Calculated properties

Calculations on a C atom (in C4H10AlO4; bonded to H, O and 2 C) of the adsorbed product of the step O-AlMe(OiPr)* + O3 → O-Al(OiPr)(CH2-OOOH)* (earlier: AlMe2(OiPr) monomer binds at O-H and loses Me as CH4) on α-cristobalite SiO2(101) with 4.9 single silanols per nm² (coverage 0.61 per nm²) with PBEsol ΔSCF on r²SCAN+rVV10 geometries (remark: not checked against measurements; the product may have lower forms) yield a core-level C 1s binding-energy shift (relative to C bonded to H, O and 2 C in gaseous AlMe2(OiPr)) of -0.04 eV.